LDA gives SnAg7 [Fm-3m] (+1% isotropic strain within the (111) plane) a D(E) averaged from about 0.2 eV below to about 0.2 eV above E_F of 0.248 states/eV per atom, an E_strained − E_unstrained of 2.224 meV per atom and a mean in-plane stress σ_∥ (positive = tensile) of 2.092 GPa.
WC predicts that InTi2C MAX phase (+3.6% isotropic strain within the (10-10) plane) has a D(E) averaged from about 0.2 eV below to about 0.2 eV above E_F of 0.346 states/eV per atom.
r2SCAN predicts that Al5Ni [P-3m1] has a D(E) averaged from about 0.2 eV below to about 0.2 eV above E_F of 0.364 states/eV per atom.
rMS-RPBEl gives TiVMoIr [F-43m] a D(E) averaged from about 0.2 eV below to about 0.2 eV above E_F of 0.322 states/eV per atom and a Fermi velocity averaged over the Fermi surface of 3.492 10⁵ m/s.
LDA predicts that cubic Laves phase Co2Zr (uniaxially strained by -0.8% along [001]) has a D(E) averaged from about 0.2 eV below to about 0.2 eV above E_F of 1.169 states/eV per atom, an E_strained − E_unstrained of 0.560 meV per atom and a uniaxial stress σ (positive in tension) of -1.749 GPa.
PBEsol predicts that Sn7C [Pm] (+5.4% shear strain between [001] and [010]) has a D(E) averaged from about 0.2 eV below to about 0.2 eV above E_F of 0.250 states/eV per atom, an E_strained − E_unstrained of 5.698 meV per atom and a shear stress of 1.081 GPa.
HSE06 gives SnHfSc [P4/nmm] a D(E) averaged from about 0.2 eV below to about 0.2 eV above E_F of 0.406 states/eV per atom, an isotropic shear modulus μ (Hill approximation) of 40.44 GPa, a Young's modulus (Voigt–Reuss–Hill average) of 105.3 GPa, an elastic tensor component C11 of 123.8 GPa, an elastic tensor component C12 of 89.16 GPa and an elastic tensor component C13 of 45.96 GPa.
LDA predicts that ordered Sn0.25Ge0.375Si0.375 [R3m] has a D(E) averaged from about 0.2 eV below to about 0.2 eV above E_F of 0.050 states/eV per atom.
AM05 predicts that Zn2La3Ba [P4mm] (remark: doubtful) has a D(E) averaged from about 0.2 eV below to about 0.2 eV above E_F of 0.977 states/eV per atom.
optPBE-vdW predicts that MgSc2Ir [Fm-3m] has a D(E) averaged from about 0.2 eV below to about 0.2 eV above E_F of 0.812 states/eV per atom, a Fermi velocity averaged over the Fermi surface of 2.996 10⁵ m/s, a Drude ħω_p (rms average over x, y and z) of 3.621 eV and a (ρλ)_avg over directions of 12.68 10⁻¹⁶ Ω m².
vdW-DF-cx gives Hf3CO2 [Immm] (-1% isotropic strain within the (001) plane) a D(E) averaged from about 0.2 eV below to about 0.2 eV above E_F of 0.285 states/eV per atom.
r2SCAN+SOC gives HfTiNbGe [P4mm] a D(E) averaged from about 0.2 eV below to about 0.2 eV above E_F of 0.714 states/eV per atom and a Fermi velocity averaged over the Fermi surface of 3.406 10⁵ m/s.
r2SCAN predicts that In4TaHf [P4/mmm] (+2% isotropic strain within the (001) plane) has a D(E) averaged from about 0.2 eV below to about 0.2 eV above E_F of 0.507 states/eV per atom, an E_strained − E_unstrained of 9.255 meV per atom and a mean in-plane stress σ_∥ (positive = tensile) of 3.149 GPa.
LDA gives Ag2ZnZr [I-4m2] a D(E) averaged from about 0.2 eV below to about 0.2 eV above E_F of 0.408 states/eV per atom and a Fermi velocity averaged over the Fermi surface of 4.629 10⁵ m/s.
AM05 gives Pd3Sc2Mg [P4/mmm] (uniaxially strained by +3.6% along [110]) (remark: doubtful) a D(E) averaged from about 0.2 eV below to about 0.2 eV above E_F of 0.508 states/eV per atom.
r2SCAN+D3(BJ) predicts that TiTaHfSi6 [P2] has a D(E) averaged from about 0.2 eV below to about 0.2 eV above E_F of 0.257 states/eV per atom.